We ran r2SCAN on InS [P6_3/mmc, No. 194] and found that its magnetic moment per atom is 0.00 μB/atom.
When RaMn2As2 [I4/mmm, No. 139] is calculated with r2SCAN, the magnetic moment per atom is 0.00 μB/atom.